Crystal, Space group, experiment, Functional, Result
Nd2Hf2O7 pyrochlore, -, density 8.38 g/cm³, r²SCAN, mass per unit volume 8.28 g/cm^3; energy above the lowest-energy combination of other phases -64 meV atom⁻¹
CuGaGeS4, I-4, CuGaGeS4 (tetragonal): density 3.83 g/cm³ (directly measured), r²SCAN, mass per unit volume 3.93 g/cm^3; energy above the lowest-energy combination of other phases 2 meV atom⁻¹; cohesion energy 3.78 eV per atom